[HSE06 on r²SCAN geometries] amorphous indium zinc oxide with an atomic In:Zn ratio of 1:1, Zn atom (bonded to 4 O; 2.51 Å from the defect) at an O vacancy holding one H (charge +1; as H on metal; the missing O was bonded to 3 In and 1 Zn; nearest metals In at 2.0 Å, In at 2.3 Å, In at 2.5 Å, Zn at 2.6 Å and Zn at 2.6 Å) (remark: such values missed their lab check; a learned potential made the glass): C_Q (e²qQ/h) of ⁶⁷Zn = 40.4 MHz
[HSE06 on r²SCAN geometries] amorphous gallium zinc oxide with an atomic Ga:Zn ratio of 1:5, Zn atom (neighbours O at 1.91, 1.97, 2.00 and 2.13 Å; nearest metal Ga at 2.74 Å; 2.55 Å from the defect) at interstitial H (charge +1; as a hydroxyl; nearest metals Zn at 2.4 Å, Zn at 2.5 Å, Zn at 2.5 Å, Zn at 2.6 Å and Zn at 2.6 Å) (remark: such values missed their lab check; a learned potential made the glass; the sign means little, as η is near 1): C_Q (e²qQ/h) of ⁶⁷Zn = -23.1 MHz, asymmetry parameter η of the electric field gradient tensor = 0.88
[HSE06 on r²SCAN geometries] amorphous-phase InGaZnO4, Zn atom (bonded to 5 O; 3.17 Å from the defect) at an O vacancy holding one H (charge -1; as H on metal; the missing O was bonded to 2 Ga and 1 Zn; nearest metals Zn at 1.6 Å, Ga at 1.8 Å, Ga at 1.9 Å, Zn at 3.2 Å and In at 3.3 Å) (remark: such values missed their lab check; a learned potential made the glass; it may ionize in a larger cell; metals trap two of the electrons, and in HSE06 such forms are almost never as stable as charge +1): C_Q (e²qQ/h) of ⁶⁷Zn = 22.6 MHz
[r²SCAN] amorphous indium zinc oxide with an atomic In:Zn ratio of 2:1, Zn atom (bonded to 4 O; 3.75 Å from the defect) at an O vacancy holding one H (charge +1; as H on metal; the missing O was bonded to 3 In and 1 Zn; nearest metals Zn at 2.2 Å, In at 2.2 Å, In at 2.3 Å, In at 2.3 Å and Zn at 3.4 Å) (remark: such values missed their lab check; a learned potential made the glass): C_Q (e²qQ/h) of ⁶⁷Zn = 15.6 MHz, asymmetry parameter η of the electric field gradient tensor = 0.55
[LAK on r²SCAN geometries] amorphous indium gallium zinc oxide with an atomic ratio of In:Ga:Zn = 1:1:2, Zn atom (bonded to 4 O; to 5 O without the defect; 2.24 Å from the defect) at an O vacancy (charge 0; the missing O was bonded to 1 Ga and 3 Zn; nearest metals Ga at 1.4 Å, Zn at 1.7 Å, Zn at 2.0 Å, Zn at 2.2 Å and In at 2.9 Å) (remark: such values missed their lab check; a learned potential made the glass): C_Q (e²qQ/h) of ⁶⁷Zn = -16.9 MHz
[HSE06 on r²SCAN geometries] amorphous indium gallium zinc oxide with an atomic ratio of In:Ga:Zn = 5:1:3, Zn atom (with a share of the trapped electrons; neighbours O at 1.89, 2.01 and 2.03 Å; nearest metal In at 2.64 Å; 3.81 Å from the defect) at interstitial H (charge -1; as a hydroxyl; nearest metals Ga at 2.4 Å, Ga at 2.5 Å, In at 2.6 Å, Zn at 3.0 Å and In at 3.1 Å) (remark: such values missed their lab check; a learned potential made the glass; it may ionize in a larger cell; metals trap two of the electrons, and in HSE06 such forms are almost never as stable as charge +1; includes a lasting rearrangement of the glass): C_Q (e²qQ/h) of ⁶⁷Zn = -23.4 MHz, asymmetry parameter η of the electric field gradient tensor = 0.55
[LAK on r²SCAN geometries] amorphous In-Ga-Zn oxide (In:Ga:Zn = 1:3:2), Zn atom (bonded to 4 O at 1.95 to 2.08 Å), defect-free, quenched sample 3 (remark: such values missed their lab check; a learned potential made the glass): C_Q (e²qQ/h) of ⁶⁷Zn = 8.7 MHz
[r²SCAN] amorphous indium gallium zinc oxide with an atomic ratio of In:Ga:Zn = 3:1:2, Zn atom (bonded to 4 O and 1 H; to 4 O without the defect; 2.13 Å from the defect) at interstitial H (charge -1; as H on metal; nearest metals Ga at 1.6 Å, Zn at 2.1 Å, In at 3.1 Å, Zn at 3.2 Å and In at 3.3 Å) (remark: such values missed their lab check; a learned potential made the glass; usually not the lowest form at this charge; includes a lasting rearrangement of the glass): C_Q (e²qQ/h) of ⁶⁷Zn = 21.5 MHz, asymmetry parameter η of the electric field gradient tensor = 0.52
[HSE06 on r²SCAN geometries] amorphous In-Ga-Zn oxide (In:Ga:Zn = 5:1:6), Zn atom (bonded to 4 O; 3.77 Å from the defect) at an O vacancy (charge 0; the missing O was bonded to 2 In and 2 Zn; nearest metals Zn at 1.7 Å, In at 1.8 Å, In at 2.0 Å, Zn at 2.4 Å and Zn at 3.1 Å) (remark: such values missed their lab check; a learned potential made the glass): C_Q (e²qQ/h) of ⁶⁷Zn = 15.5 MHz
[LAK on r²SCAN geometries] amorphous indium zinc oxide with an atomic In:Zn ratio of 1:3, Zn atom (bonded to 5 O; 3.69 Å from the defect) at an O vacancy (charge 0; the missing O was bonded to 2 In and 2 Zn; nearest metals In at 1.4 Å, Zn at 2.1 Å, In at 2.7 Å, Zn at 3.2 Å and Zn at 3.3 Å) (remark: such values missed their lab check; a learned potential made the glass; includes a lasting rearrangement of the glass): C_Q (e²qQ/h) of ⁶⁷Zn = -18.8 MHz
[HSE06 on r²SCAN geometries] amorphous indium gallium zinc oxide with an atomic ratio of In:Ga:Zn = 1:1:4, Zn atom (bonded to 6 O at 2.03 to 2.44 Å), pristine structure from quench run 3 (remark: such values missed their lab check; a learned potential made the glass): C_Q (e²qQ/h) of ⁶⁷Zn = 14.6 MHz
[r²SCAN] amorphous indium gallium zinc oxide with an atomic ratio of In:Ga:Zn = 4:2:3, Zn atom (bonded to 4 O at 1.92 to 2.18 Å), pristine structure from quench run 1 (remark: such values missed their lab check; a learned potential made the glass): C_Q (e²qQ/h) of ⁶⁷Zn = -24.5 MHz, asymmetry parameter η of the electric field gradient tensor = 0.74
[r²SCAN] amorphous indium gallium zinc oxide with an atomic ratio of In:Ga:Zn = 2:1:1, Zn atom (bonded to 5 O; to 4 O without the defect; 2.35 Å from the defect) at interstitial H (charge +1; as a hydroxyl; nearest metals Zn at 2.3 Å, Ga at 2.4 Å, Zn at 2.9 Å, Zn at 3.0 Å and In at 3.0 Å) (remark: such values missed their lab check; a learned potential made the glass; the structure isn't a minimum in HSE06): C_Q (e²qQ/h) of ⁶⁷Zn = 16.2 MHz, asymmetry parameter η of the electric field gradient tensor = 0.21
[r²SCAN] amorphous indium zinc oxide with an atomic In:Zn ratio of 1:2, Zn atom (bonded to 4 O; 3.77 Å from the defect) at an O vacancy holding two H (charge 0; as two H on metals; the missing O was bonded to 4 In; nearest metals In at 2.3 Å, In at 2.6 Å, In at 2.6 Å, In at 2.8 Å and Zn at 3.0 Å) (remark: such values missed their lab check; a learned potential made the glass): C_Q (e²qQ/h) of ⁶⁷Zn = -12.4 MHz, asymmetry parameter η of the electric field gradient tensor = 0.37
[r²SCAN] amorphous indium zinc oxide with an atomic In:Zn ratio of 1:5, Zn atom (bonded to 5 O; 3.42 Å from the defect) at interstitial H (charge -1; as H on metal; nearest metals Zn at 1.6 Å, In at 2.1 Å, Zn at 2.6 Å, Zn at 3.2 Å and Zn at 3.2 Å) (remark: such values missed their lab check; a learned potential made the glass; usually not the lowest form at this charge): C_Q (e²qQ/h) of ⁶⁷Zn = -20.5 MHz, asymmetry parameter η of the electric field gradient tensor = 0.73
[r²SCAN] amorphous indium gallium zinc oxide with an atomic ratio of In:Ga:Zn = 1:3:6, Zn atom (bonded to 3 O and 1 H; to 4 O without the defect; 2.20 Å from the defect) at an O vacancy holding two H (charge 0; as two H on metals; the missing O was bonded to 1 In, 1 Ga and 2 Zn; nearest metals Ga at 1.8 Å, Zn at 1.8 Å, Zn at 2.5 Å, In at 2.9 Å and Zn at 3.5 Å) (remark: such values missed their lab check; a learned potential made the glass; includes a lasting rearrangement of the glass): C_Q (e²qQ/h) of ⁶⁷Zn = 44.9 MHz, asymmetry parameter η of the electric field gradient tensor = 0.33